Simulation summary

When the reaction H$_{2}$O$_{2}$ + Si(OH)$_{3}$(SiH(SiH$_{3}$)$_{2}$) → H$_{2}$O + Si(OH)$_{3}$(OSiH(SiH$_{3}$)$_{2}$) in water (undissociated molecules at 1 mol/L in pure water, no explicit solvent) is calculated with DLPNO-CCSD(T)/CBS//B3LYP-D4 plus ωB97M-V/SMD solvation (remark: checked against only a few measurements), the free energy of reaction ΔG$_{r}$ (T = 25 °C) is -529.1 kJ mol⁻¹. We ran r2SCAN-D4/SMD//B3LYP-D4 on the aqueous reaction HF + H16Ge10 (SMILES [GeH2]1[GeH]2[GeH2][GeH]3[GeH2][GeH]1[GeH2][GeH]([GeH2]2)[GeH2]3) → H17FGe10 (SMILES [F][GeH2][GeH]1[GeH2][GeH]2[GeH2][GeH2][GeH2][GeH]([GeH2]1)[GeH2]2) (undissociated molecules at 1 mol/L in pure water, no explicit solvent) (remark: checked against only a few measurements; the continuum hydrates HF too weakly) and found that its free energy of reaction ΔG$_{r}$ (T = 25 °C) is 17.5 kJ mol⁻¹. When the H$_{2}$O + GeF$_{2}$(OH)(OSiH$_{3}$) reaction yielding SiH$_{3}$(OH) + GeF$_{2}$(OH)$_{2}$ in water (undissociated molecules at 1 mol/L in pure water, no explicit solvent) is calculated with ωB97M-V/C-PCM//B3LYP-D4 (remark: checked against only a few measurements), the free energy of reaction ΔG$_{r}$ (T = 25 °C) is -4.2 kJ mol⁻¹. When the CH$_{3}$C(O)OOH + Si(NH$_{2}$)$_{3}$(SiH$_{3}$) reaction yielding CH$_{3}$COOH + Si(NH$_{2}$)$_{3}$(OSiH$_{3}$) in water (undissociated molecules at 1 mol/L in pure water, no explicit solvent) is calculated with r2SCAN-D4/SMD//B3LYP-D4 (remark: checked against only a few measurements), the free energy of reaction ΔG$_{r}$ (T = 25 °C) is -530.0 kJ mol⁻¹. We ran PBE0-D3(BJ)/SMD//B3LYP-D4 on the Si(CH$_{3}$)$_{2}$(CH$_{2}$Cl)(OSiH$_{3}$) + HF reaction yielding SiF(CH$_{3}$)$_{2}$(CH$_{2}$Cl) + SiH$_{3}$(OH) in water (undissociated molecules at 1 mol/L in pure water, no explicit solvent) (remark: checked against only a few measurements; the continuum hydrates HF too weakly) and found that its free energy of reaction ΔG$_{r}$ (T = 25 °C) is -29.1 kJ mol⁻¹. We ran LC-ωPBE-D3(BJ)/SMD//B3LYP-D4 on the aqueous reaction H3PO4 + Sc(OH)2(OScF2(H2O))(H2O) → ScF2(OP(O)(OH)2)(H2O) + Sc(OH)3(H2O) (undissociated molecules at 1 mol/L in pure water, no explicit solvent) (remark: checked against only a few measurements) and found that its free energy of reaction ΔG$_{r}$ (T = 25 °C) is -10.5 kJ mol⁻¹. We ran DLPNO-CCSD(T)/CBS//B3LYP-D4 plus ωB97M-V/SMD solvation on the H$_{2}$O + SiH$_{2}$(OH)(GeH$_{3}$) reaction yielding SiH(OH)$_{2}$(GeH$_{3}$) + H$_{2}$ in water (undissociated molecules at 1 mol/L in pure water, no explicit solvent) (remark: checked against only a few measurements) and found that its free energy of reaction ΔG$_{r}$ (T = 25 °C) is -78.9 kJ mol⁻¹. We ran PBE0-D3(BJ)/SMD//B3LYP-D4 on the aqueous reaction H3PO4 + Zr(OH)3(OSiF3) → SiF3(OP(O)(OH)2) + Zr(OH)4 (undissociated molecules at 1 mol/L in pure water, no explicit solvent) (remark: checked against only a few measurements) and found that its free energy of reaction ΔG$_{r}$ (T = 25 °C) is 49.7 kJ mol⁻¹. We ran ωB97M-V/SMD//B3LYP-D4 on the aqueous reaction HF + H10F2N4Si4 (SMILES F[Si]1(F)N[SiH2]N[SiH2]N[SiH2]N1) → SiF3(NHSiH2NHSiH2NHSiH2NH2) (undissociated molecules at 1 mol/L in pure water, no explicit solvent) (remark: checked against only a few measurements; the continuum hydrates HF too weakly) and found that its free energy of reaction ΔG$_{r}$ (T = 25 °C) is -29.4 kJ mol⁻¹ and its reaction energy (electronic, no ZPE or thermal corrections) is -66.0 kJ mol⁻¹. We ran PBE0-D3(BJ)/SMD//B3LYP-D4 on the aqueous reaction H2O + Ti(OH)3(NHTiF3) → Ti(OH)3(NH2) + TiF3(OH) (undissociated molecules at 1 mol/L in pure water, no explicit solvent) (remark: checked against only a few measurements) and found that its free energy of reaction ΔG$_{r}$ (T = 25 °C) is -79.9 kJ mol⁻¹. When the Si(CH$_{3}$)$_{3}$(NHSiF$_{3}$) + HF reaction yielding Si(CH$_{3}$)$_{3}$(NH$_{2}$) + SiF$_{4}$ in water (undissociated molecules at 1 mol/L in pure water, no explicit solvent) is calculated with ωB97M-V/C-PCM//B3LYP-D4 (remark: checked against only a few measurements), the free energy of reaction ΔG$_{r}$ (T = 25 °C) is -35.3 kJ mol⁻¹. When the H$_{2}$O + SiF(OH)$_{2}$(GeH$_{3}$) reaction yielding SiF(OH)$_{3}$ + GeH$_{4}$ in water (undissociated molecules at 1 mol/L in pure water, no explicit solvent) is calculated with LC-ωPBE-D3(BJ)/SMD//B3LYP-D4 (remark: checked against only a few measurements), the free energy of reaction ΔG$_{r}$ (T = 25 °C) is -101.3 kJ mol⁻¹. We ran ωB97M-V/C-PCM//B3LYP-D4 on the aqueous reaction H3PO4 + TiF3(NH2) → NH3 + TiF3(OP(O)(OH)2) (undissociated molecules at 1 mol/L in pure water, no explicit solvent) (remark: checked against only a few measurements) and found that its free energy of reaction ΔG$_{r}$ (T = 25 °C) is -37.9 kJ mol⁻¹. We ran LC-ωPBE-D3(BJ)/SMD//B3LYP-D4 on the Br$_{2}$ + Si(OH)$_{2}$(SiH$_{3}$)$_{2}$ reaction yielding SiBr(OH)$_{2}$(SiH$_{3}$) + SiH$_{3}$Br in water (undissociated molecules at 1 mol/L in pure water, no explicit solvent) (remark: checked against only a few measurements) and found that its free energy of reaction ΔG$_{r}$ (T = 25 °C) is -305.2 kJ mol⁻¹. We ran r2SCAN-D4/SMD//B3LYP-D4 on the conversion of HCl and AlCl2(AsH2)(H2O) to AsH3 and AlCl3(H2O) in an aqueous medium (undissociated species, c = 1 mol/L, pure H2O as implicit solvent only) (remark: checked against only a few measurements) and found that its free energy of reaction ΔG$_{r}$ (T = 25 °C) is -107.8 kJ mol⁻¹. We ran ωB97M-V/SMD//B3LYP-D4 on the aqueous reaction Si(CH3)2(OSiH3)(CH=CH2) + H2O → Si(OH)(CH3)2(CH=CH2) + SiH3(OH) (undissociated molecules at 1 mol/L in pure water, no explicit solvent) (remark: checked against only a few measurements) and found that its free energy of reaction ΔG$_{r}$ (T = 25 °C) is 8.2 kJ mol⁻¹ and its reaction energy (electronic, no ZPE or thermal corrections) is 22.0 kJ mol⁻¹. When the aqueous reaction H15FSi10 (SMILES F[Si]12[SiH2][SiH]3[SiH2][SiH]([SiH2][SiH]([SiH2]3)[SiH2]1)[SiH2]2) + NH2OH → H18FNOSi10 (SMILES NO[Si]1(F)[SiH2][SiH]2[SiH2][SiH]([SiH3])[SiH2][SiH]([SiH2]2)[SiH2]1) (undissociated molecules at 1 mol/L in pure water, no explicit solvent) is calculated with ωB97M-V/SMD//B3LYP-D4 (remark: checked against only a few measurements), the free energy of reaction ΔG$_{r}$ (T = 25 °C) is -55.5 kJ mol⁻¹ and the reaction energy (electronic, no ZPE or thermal corrections) is -93.5 kJ mol⁻¹. When the H$_{3}$PO$_{4}$ + GeF$_{3}$(NH$_{2}$) reaction yielding NH$_{3}$ + P(O)(OH)$_{2}$(OGeF$_{3}$) in water (undissociated molecules at 1 mol/L in pure water, no explicit solvent) is calculated with DLPNO-CCSD(T)/CBS//B3LYP-D4 plus ωB97M-V/SMD solvation (remark: checked against only a few measurements), the free energy of reaction ΔG$_{r}$ (T = 25 °C) is 24.9 kJ mol⁻¹.